Computed values

HSE06 on r2SCAN+rVV10 geometries run on unsupported (100) nanosheet comprising 6 cationic layers of m-HfO2 (P21/c), 1 HCl adsorbed on each surface per 27 Å² cell (remark: not checked against measurements; sensitive to the arrangement of H; the k-mesh can miss a band edge) finished: χ (bulk CBM, two-surface average) = 3.84 eV
binary-encounter-Bethe (BEB) theory on Hartree-Fock orbitals with an ωB97M-V threshold run on gaseous HfF, name: hafnium monofluoride (remark: not checked against measurements; its ionization threshold is unsure; Hartree-Fock's electronic state may differ from DFT's) finished: electron-impact TICS at 8 eV = 0.276 Å², electron-impact TICS at 10 eV = 1.36 Å², electron-impact TICS at 12 eV = 2.30 Å², electron-impact TICS at 15 eV = 3.35 Å², electron-impact TICS at 20 eV = 4.54 Å², electron-impact TICS at 30 eV = 5.85 Å²